First-principles data

HfZrTi2As2 (space group I4mm), neutral Hf vacancy, 30-atom cell by r2SCAN+SOC → DOS near E_F (about ±0.4 eV) 0.644 states/eV per atom
r-boron nitride (space group R3m), neutral B_N, 64-atom host supercell by r2SCAN+rVV10 → avg. 1NN radial relaxation around the defect (+ outward, − inward) 0.126 angstrom, maximum host-atom displacement 0.320 angstrom
fcc Fe (space group Fm-3m), Zn substituting for Fe, 1 in 27 by optB88-vdW (remark: doubtful: it includes the strain energy of another functional's geometry) → substitution energy E_sub -0.4 eV
CuSbTe (space group Pnma) by r2SCAN+rVV10 → theoretical occupied-unoccupied gap 0.000 eV